Computed values

rh-indium sesquioxide by DFT-r2SCAN → magnetic moment 0.00 μB/atom
TaW2C in I4/mmm by r2SCANh → magnetic moment 0.00 μB/atom